Calculated properties

Formula, System, Method, Remark, Decadic logarithm of the uptake rate ratio r(Mo(110))/r(Si3N4) at 150 °C, Decadic logarithm of the uptake rate ratio r(Mo(110))/r(Si3N4) at 250 °C, Decadic logarithm of the uptake rate ratio r(Mo(110))/r(Si3N4) at 350 °C
bare Mo(110) versus amorphous Si3N4 with 4.3 NH2 and 4.3 NH per nm², "initial uptake of bis(ethylbenzene)molybdenum after the inhibitor butanal (100 Pa; a layer with a one-molecule gap in each cell wherever it stays), precursor at 10 Pa", transition-state theory on rev-vdW-DF2//r²SCAN+rVV10 (no better than guessing on published processes), "this method missed its lab check on sticking probabilities; first steps on ideal surfaces, not a film's selectivity; one patch of a glass that a learned potential made; the slab has a lower form; this approach missed its lab check on selectivity; uptake on Mo(110) may be too high; uptake on Si3N4 is rough", -1.2, -0.8, -0.5